DFT results

crystal	space group	functional	remark	heat of formation [eV per atom]
orthorhombic Cr3PtAu4	Cmmm	DFT (PBEsol)	not the ground state; doubtful: it relaxed to a cell whose proportions differ from the given one's by over 8%	0.21